Calculated properties

V_W in free-standing monolayer 2H-WSe<sub>2</sub> was studied in rev-vdW-DF2, where its favoured charge state q for E<sub>F</sub> in the middle of the gap equals 0.00 e.

W_S–V_S complex with both defects in the same S plane of free-standing monolayer 2H-WS<sub>2</sub> was studied in rev-vdW-DF2, where its favoured charge state q for E<sub>F</sub> in the middle of the gap equals 0.00 e.

the cross-layer Cl_SV_S complex in suspended monolayer 2H-MoS<sub>2</sub> was studied in r²SCAN+rVV10, where its favoured charge state q for E<sub>F</sub> in the middle of the gap equals 0.00 e.